Computed values

compound	system	functional	remark	result
Si–O bond cleavage in Si(OH)3-OSi(OH)3 (a cluster model of SiO2) by H3PO4 together with H3O⁺ in aqueous solution	3 extra explicit H2O, [preassociated etchant] = 1 M, associative mechanism	LC-ωPBE-D3(BJ)/SMD//B3LYP-D4	this method missed its lab check	Gibbs energy of the reactant complex relative to the separated reactants (25 °C) 17.7 kJ/mol; Gibbs energy of the first transition state relative to the separated reactants (Si-O forms and H transfer, 25 °C) 59.4 kJ/mol; Gibbs energy of the intermediate relative to the separated reactants (adduct, 25 °C) 27.7 kJ/mol; Gibbs energy of the second transition state relative to the separated reactants (Si-O breaks and 2 H transfers, 25 °C) 57.7 kJ/mol; Gibbs energy of the product complex relative to the separated reactants (25 °C) 26.8 kJ/mol
Ga–As bond cleavage in Ga(OH)2(H2O)-AsH2 (a cluster model of GaAs) by H3PO4 in aqueous solution	pathway with the entering group first bound to the metal, at 1 M etchant with 6 more explicit waters	ωB97M-V/C-PCM//B3LYP-D4	this method missed its lab check; includes the metal's uptake of water; the metal may hold too few waters	Gibbs energy of the reactant complex relative to the separated reactants (25 °C) -31.7 kJ/mol; Gibbs energy of the first transition state relative to the separated reactants (Ga-O forms, 25 °C) -16.4 kJ/mol; Gibbs energy of the first intermediate relative to the separated reactants (with the bond whole and a new group other than water on the metal, 25 °C) -62.7 kJ/mol; Gibbs energy of the second transition state relative to the separated reactants (H transfer, 25 °C) 31.6 kJ/mol; Gibbs energy of the second intermediate relative to the separated reactants (with the bond whole and a new group other than water on the metal, 25 °C) -0.9 kJ/mol
Ti-N scission by HF2⁻ at an oxidized Ti nitride surface (aqueous, cluster model Ti(OH)3-NH2)	pathway with the entering group first bound to the metal, at 1 M etchant with 3 more explicit waters	PBE0-D3(BJ)/SMD//B3LYP-D4	this method missed its lab check; includes the metal's uptake of water; the metal may hold too few waters	Gibbs energy of the reactant complex relative to the separated reactants (25 °C) 6.8 kJ/mol; Gibbs energy of the first transition state relative to the separated reactants (Ti-F forms, 25 °C) 14.0 kJ/mol; Gibbs energy of the first intermediate relative to the separated reactants (with the bond whole and a new group other than water on the metal, 25 °C) -32.0 kJ/mol; Gibbs energy of the second transition state relative to the separated reactants (Ti-F forms, 25 °C) -10.2 kJ/mol; Gibbs energy of the second intermediate relative to the separated reactants (with the bond whole and a new group other than water on the metal, 25 °C) -58.3 kJ/mol; Gibbs energy of the third transition state relative to the separated reactants (Ti-N breaks, 25 °C) -30.8 kJ/mol
aqueous Ge–H oxidation reaction between CH3C(O)OOH and the GeH(GeH3)F-H cluster model of Ge	3 additional explicit water molecules, 1 M etchant, stepwise oxidation	ωB97M-V/SMD//B3LYP-D4	this method missed its lab check	Gibbs energy of the reactant complex relative to the separated reactants (25 °C) 23.0 kJ/mol; Gibbs energy of the intermediate relative to the separated reactants (adduct, 25 °C) 23.3 kJ/mol; Gibbs energy of the product complex relative to the separated reactants (25 °C) -360.2 kJ/mol
the aqueous cleavage of the Si-Si bond of Si(GeH3)2(OH)-SiH3 (a cluster model of SiGe) by water	3 further explicit waters, in pure water, direct path with no adduct	PBE0-D3(BJ)/SMD//B3LYP-D4	this method missed its lab check	Gibbs energy of the reactant complex relative to the separated reactants (25 °C) 7.9 kJ/mol; Gibbs energy of the first transition state relative to the separated reactants (Si-O forms, Si-Si breaks and H transfer, 25 °C) 104.7 kJ/mol; Gibbs energy of the intermediate relative to the separated reactants (with the bond broken and a new group on the center, 25 °C) 92.2 kJ/mol; Gibbs energy of the second transition state relative to the separated reactants (H transfer, 25 °C) 93.2 kJ/mol; Gibbs energy of the product complex relative to the separated reactants (25 °C) -54.9 kJ/mol
aqueous cleavage of the Ge-Si bond of GeH-Si at a corner of a ten-atom cage cut from silicon and capped with H, as on a (111) face, with Si elsewhere (a cluster model of SiGe) by F⁻	3 more waters included explicitly, 1 mol dm⁻³ etchant, proceeds directly with no adduct	r²SCAN-D4/SMD//B3LYP-D4	this method missed its lab check	Gibbs energy of the reactant complex relative to the separated reactants (25 °C) 31.4 kJ/mol; Gibbs energy of the first transition state relative to the separated reactants (Ge-F forms, Ge-O forms and Ge-Si breaks, 25 °C) 171.1 kJ/mol; Gibbs energy of the intermediate relative to the separated reactants (with the bond broken and a new group on the center, 25 °C) 158.2 kJ/mol; Gibbs energy of the second transition state relative to the separated reactants (H transfer, 25 °C) 160.6 kJ/mol; Gibbs energy of the product complex relative to the separated reactants (25 °C) 75.7 kJ/mol
aqueous-phase Si–O bond scission in the SiO2 cluster model SiF3-OSiH3 by HO2⁻ without O–O cleavage in the anion	with 3 extra explicit water molecules and 1 M etchant, via an associative route	PBE0-D3(BJ)/SMD//B3LYP-D4	this method missed its lab check	Gibbs energy of the reactant complex relative to the separated reactants (25 °C) 24.4 kJ/mol; Gibbs energy of the first intermediate relative to the separated reactants (adduct, 25 °C) -52.0 kJ/mol; Gibbs energy of the second transition state relative to the separated reactants (Si-O forms, 25 °C) -28.1 kJ/mol; Gibbs energy of the second intermediate relative to the separated reactants (adduct, 25 °C) -36.0 kJ/mol; Gibbs energy of the third transition state relative to the separated reactants (3 H transfers, 25 °C) -14.3 kJ/mol; Gibbs energy of the third intermediate relative to the separated reactants (adduct, 25 °C) -37.4 kJ/mol
aqueous cleavage of the Si-N bond of Si(OSi(OH)3)(OH)2-NHSiH3 (a cluster model of nitride with silica on it) by HF2⁻	with 3 extra explicit water molecules and 1 M etchant, via an associative route	ωB97M-V/SMD//B3LYP-D4	this method missed its lab check	Gibbs energy of the reactant complex relative to the separated reactants (25 °C) 11.1 kJ/mol; Gibbs energy of the first transition state relative to the separated reactants (Si-F forms, 25 °C) 35.0 kJ/mol; Gibbs energy of the first intermediate relative to the separated reactants (adduct, 25 °C) 14.1 kJ/mol; Gibbs energy of the second transition state relative to the separated reactants (2 H transfers, 25 °C) 39.5 kJ/mol; Gibbs energy of the second intermediate relative to the separated reactants (adduct, 25 °C) -18.5 kJ/mol; Gibbs energy of the third transition state relative to the separated reactants (Si-N breaks, 25 °C) -7.3 kJ/mol
the aqueous cleavage of the B-O bond of [B(OH)2F-OSiH3]⁻ (a cluster model of borosilicate glass) by OH⁻	3 further explicit waters, etchant at 1 mol/L, dissociative path	PBE0-D3(BJ)/SMD//B3LYP-D4	this method missed its lab check; continuum solvation is poor at so high a charge	Gibbs energy of the reactant complex relative to the separated reactants (25 °C) 32.2 kJ/mol; Gibbs energy of the first transition state relative to the separated reactants (B-O breaks, 25 °C) 74.2 kJ/mol; Gibbs energy of the intermediate relative to the separated reactants (with the bond broken and nothing in its place, 25 °C) 31.7 kJ/mol; Gibbs energy of the second transition state relative to the separated reactants (B-O forms and 2 H transfers, 25 °C) 73.8 kJ/mol; Gibbs energy of the product complex relative to the separated reactants (25 °C) 5.9 kJ/mol
the aqueous cleavage of the Ga-P bond of Ga(OH)2(H2O)-PH2 (a cluster model of GaP) by water	3 further explicit waters, in pure water, hydrolysis	DLPNO-CCSD(T)/CBS//B3LYP-D4 plus ωB97M-V/SMD solvation	this method missed its lab check; includes the metal's uptake of water; the metal may hold too few waters	Gibbs energy of the reactant complex relative to the separated reactants (25 °C) -0.8 kJ/mol; Gibbs energy of the first transition state relative to the separated reactants (H transfer, 25 °C) 72.2 kJ/mol; Gibbs energy of the intermediate relative to the separated reactants (with the bond whole and no new group other than water on the metal, 25 °C) 16.2 kJ/mol; Gibbs energy of the product complex relative to the separated reactants (25 °C) -3.9 kJ/mol
aqueous cleavage of the Si-N bond of Si(NH2)2(OH)-NHSiH3 (a cluster model of silicon nitride) by acetic acid	with 3 extra explicit water molecules and 1 M etchant, via an associative route	LC-ωPBE-D3(BJ)/SMD//B3LYP-D4	this method missed its lab check	Gibbs energy of the reactant complex relative to the separated reactants (25 °C) 3.0 kJ/mol; Gibbs energy of the first transition state relative to the separated reactants (Si-O forms, 25 °C) 36.5 kJ/mol; Gibbs energy of the first intermediate relative to the separated reactants (adduct, 25 °C) 3.8 kJ/mol; Gibbs energy of the second transition state relative to the separated reactants (H transfer, 25 °C) 14.5 kJ/mol; Gibbs energy of the second intermediate relative to the separated reactants (adduct, 25 °C) -11.9 kJ/mol; Gibbs energy of the third intermediate relative to the separated reactants (adduct, 25 °C) -45.1 kJ/mol
aqueous-phase Si-N cleavage by HF + H3PO4 in SiF3-N(SiH3)2 (SiN cluster model)	3 extra explicit H2O, [preassociated etchant] = 1 M, associative mechanism	PBE0-D3(BJ)/SMD//B3LYP-D4	this method missed its lab check	Gibbs energy of the reactant complex relative to the separated reactants (25 °C) 33.3 kJ/mol; Gibbs energy of the first transition state relative to the separated reactants (Si-F forms and H transfer, 25 °C) 36.3 kJ/mol; Gibbs energy of the first intermediate relative to the separated reactants (adduct, 25 °C) 12.3 kJ/mol; Gibbs energy of the second transition state relative to the separated reactants (2 H transfers, 25 °C) 25.9 kJ/mol; Gibbs energy of the second intermediate relative to the separated reactants (adduct, 25 °C) 9.5 kJ/mol; Gibbs energy of the third transition state relative to the separated reactants (Si-O forms, 25 °C) 21.5 kJ/mol
reaction in which ClO⁻ in water oxidizes the silicon–silicon bond of the Si model cluster Si(OH)3-SiH3	3 extra explicit waters, c(etchant) = 1 mol/L, oxidation in one step	DLPNO-CCSD(T)/CBS//B3LYP-D4 plus ωB97M-V/SMD solvation	this method missed its lab check	Gibbs energy of the reactant complex relative to the separated reactants (25 °C) 13.8 kJ/mol; Gibbs energy of the transition state relative to the separated reactants (2 Si-O bonds form, Si-Si breaks and O-Cl breaks, 25 °C) 40.0 kJ/mol; Gibbs energy of the product complex relative to the separated reactants (25 °C) -523.3 kJ/mol
acidic Sn–O hydrolysis (cluster: Sn(OH)3-OSn(OH)3, model for: SnO2, etchant: aq. H3O⁺)	2 additional explicit water molecules, 1 M etchant, hydrolysis	r²SCAN-D4/SMD//B3LYP-D4	this method missed its lab check; includes the metal's uptake of water; the metal may hold too few waters; forms with a further bridge, which can be much lower, were left out	Gibbs energy of the reactant complex relative to the separated reactants (25 °C) -87.4 kJ/mol; Gibbs energy of the transition state relative to the separated reactants (Sn-O breaks, 25 °C) -31.5 kJ/mol; Gibbs energy of the product complex relative to the separated reactants (25 °C) -44.2 kJ/mol
Si-Si bond-breaking attack of HF2⁻(aq) on the Si(OH)3-SiH2OH cluster model of silicon	with 3 extra explicit water molecules and 1 M etchant, via an associative route	ωB97M-V/SMD//B3LYP-D4	this method missed its lab check	Gibbs energy of the reactant complex relative to the separated reactants (25 °C) 2.5 kJ/mol; Gibbs energy of the first transition state relative to the separated reactants (Si-F forms and H transfer, 25 °C) 33.8 kJ/mol; Gibbs energy of the first intermediate relative to the separated reactants (adduct, 25 °C) 27.6 kJ/mol; Gibbs energy of the second transition state relative to the separated reactants (Si-Si breaks, 25 °C) 60.9 kJ/mol; Gibbs energy of the second intermediate relative to the separated reactants (with the bond broken and a new group on the center, 25 °C) 31.7 kJ/mol; Gibbs energy of the third transition state relative to the separated reactants (2 H transfers, 25 °C) 40.5 kJ/mol
aqueous-phase oxidation of GeH(SiH3)(OH)-SiH3 (a cluster representing SiGe) at the Ge-Si bond by the HO2⁻ ion	3 additional explicit water molecules, 1 M etchant, stepwise oxidation	PBE0-D3(BJ)/SMD//B3LYP-D4	this method missed its lab check	Gibbs energy of the reactant complex relative to the separated reactants (25 °C) 19.8 kJ/mol; Gibbs energy of the intermediate relative to the separated reactants (with the bond whole, 25 °C) 8.2 kJ/mol; Gibbs energy of the second transition state relative to the separated reactants (Ge-O forms, Ge-Si breaks and O-O breaks, 25 °C) 28.6 kJ/mol; Gibbs energy of the product complex relative to the separated reactants (25 °C) -433.1 kJ/mol
the aqueous cleavage of the Zn-O bond of Zn(OH)(H2O)2-OZn(OH)(H2O)2 (a cluster model of an oxide of In, Ga, Zn or Sn, such as IGZO or ITO) by H2O2 (keeping its O-O bond)	3 further explicit waters, etchant at 1 mol/L, a path on which the metal first binds the new group	PBE0-D3(BJ)/SMD//B3LYP-D4	this method missed its lab check; includes the metal's uptake of water; the metal may hold too few waters; forms with a further bridge, which can be much lower, were left out	Gibbs energy of the reactant complex relative to the separated reactants (25 °C) -17.8 kJ/mol; Gibbs energy of the first transition state relative to the separated reactants (Zn-O forms and 2 H transfers, 25 °C) -0.1 kJ/mol; Gibbs energy of the intermediate relative to the separated reactants (with the bond whole and a new group other than water on the metal, 25 °C) -7.3 kJ/mol; Gibbs energy of the second transition state relative to the separated reactants (Zn-O breaks, 25 °C) 17.9 kJ/mol; Gibbs energy of the product complex relative to the separated reactants (25 °C) -1.5 kJ/mol
the aqueous cleavage of the Hf-O bond of Hf(OH)3-OAl(OH)2(H2O) (a cluster model of doped or mixed HfO2) by HF with H3O⁺	3 further explicit waters, etchant at 1 mol/L, its parts already together, a path on which the metal first binds the new group	LC-ωPBE-D3(BJ)/SMD//B3LYP-D4	this method missed its lab check; includes the metal's uptake of water; the metal may hold too few waters; forms with a further bridge, which can be much lower, were left out	Gibbs energy of the reactant complex relative to the separated reactants (25 °C) -107.9 kJ/mol; Gibbs energy of the first transition state relative to the separated reactants (Hf-F forms, 25 °C) -64.9 kJ/mol; Gibbs energy of the intermediate relative to the separated reactants (with the bond whole and a new group other than water on the metal, 25 °C) -146.8 kJ/mol; Gibbs energy of the second transition state relative to the separated reactants (Hf-O breaks, 25 °C) -106.1 kJ/mol; Gibbs energy of the product complex relative to the separated reactants (25 °C) -139.6 kJ/mol
splitting of the Si–F bond in Si(SiH3)3–F (a cluster mimicking Si after halogen-based etching) on reaction with H3PO4 under aqueous conditions	with 3 extra explicit water molecules and 1 M etchant, via an associative route	ωB97M-V/C-PCM//B3LYP-D4	this method missed its lab check	Gibbs energy of the reactant complex relative to the separated reactants (25 °C) 19.4 kJ/mol; Gibbs energy of the intermediate relative to the separated reactants (adduct, 25 °C) 52.9 kJ/mol; Gibbs energy of the second transition state relative to the separated reactants (Si-F breaks and H transfer, 25 °C) 65.5 kJ/mol; Gibbs energy of the product complex relative to the separated reactants (25 °C) 30.2 kJ/mol
the aqueous cleavage of the Si-H bond of Si(GeH3)(SiH3)2-H (a cluster model of SiGe) by HF2⁻	3 further explicit waters, etchant at 1 mol/L, direct path with no adduct	LC-ωPBE-D3(BJ)/SMD//B3LYP-D4	this method missed its lab check	Gibbs energy of the reactant complex relative to the separated reactants (25 °C) 31.9 kJ/mol; Gibbs energy of the transition state relative to the separated reactants (Si-F forms, Si-H breaks and H transfer, 25 °C) 82.5 kJ/mol; Gibbs energy of the product complex relative to the separated reactants (25 °C) -20.6 kJ/mol
the aqueous cleavage of the Ge-H bond of GeH2(GeH3)-H (a cluster model of germanium) by F⁻	3 further explicit waters, etchant at 1 mol/L, direct path with no adduct	r²SCAN-D4/SMD//B3LYP-D4	this method missed its lab check	Gibbs energy of the reactant complex relative to the separated reactants (25 °C) 32.3 kJ/mol; Gibbs energy of the transition state relative to the separated reactants (Ge-F forms, Ge-H breaks and H transfer, 25 °C) 157.3 kJ/mol; Gibbs energy of the product complex relative to the separated reactants (25 °C) 51.8 kJ/mol
aqueous cleavage of the B-N bond of B(OH)2-NHBH2 (a cluster model of boron nitride) by F⁻	with 3 extra explicit water molecules and 1 M etchant, via an associative route	ωB97M-V/C-PCM//B3LYP-D4	this method missed its lab check	Gibbs energy of the reactant complex relative to the separated reactants (25 °C) 15.4 kJ/mol; Gibbs energy of the first transition state relative to the separated reactants (B-F forms, 25 °C) 52.4 kJ/mol; Gibbs energy of the intermediate relative to the separated reactants (adduct, 25 °C) 20.4 kJ/mol; Gibbs energy of the second transition state relative to the separated reactants (B-N breaks and H transfer, 25 °C) 111.9 kJ/mol; Gibbs energy of the product complex relative to the separated reactants (25 °C) -13.1 kJ/mol
the aqueous cleavage of the Si-H bond of Si(OSiH3)3-H (a cluster model of silicon's native oxide) by HF with HCl	3 further explicit waters, etchant at 1 mol/L, its parts already together, associative path	LC-ωPBE-D3(BJ)/SMD//B3LYP-D4	this method missed its lab check	Gibbs energy of the reactant complex relative to the separated reactants (25 °C) 38.6 kJ/mol; Gibbs energy of the first transition state relative to the separated reactants (Si-F forms and 3 H transfers, 25 °C) 76.8 kJ/mol; Gibbs energy of the intermediate relative to the separated reactants (adduct, 25 °C) 50.0 kJ/mol; Gibbs energy of the second transition state relative to the separated reactants (Si-H breaks and H transfer, 25 °C) 89.8 kJ/mol; Gibbs energy of the product complex relative to the separated reactants (25 °C) -68.4 kJ/mol
reaction of Si(OH)F2-OH with H3PO4 in water that breaks the Si-O bond	with 3 extra explicit water molecules and 1 M etchant, via an associative route	LC-ωPBE-D3(BJ)/SMD//B3LYP-D4	this method missed its lab check	Gibbs energy of the reactant complex relative to the separated reactants (25 °C) 19.7 kJ/mol; Gibbs energy of the first transition state relative to the separated reactants (Si-O forms, 25 °C) 38.4 kJ/mol; Gibbs energy of the first intermediate relative to the separated reactants (adduct, 25 °C) 19.9 kJ/mol; Gibbs energy of the second intermediate relative to the separated reactants (adduct, 25 °C) 28.8 kJ/mol; Gibbs energy of the third intermediate relative to the separated reactants (adduct, 25 °C) 30.1 kJ/mol; Gibbs energy of the third transition state relative to the separated reactants (Si-O breaks, 25 °C) 36.5 kJ/mol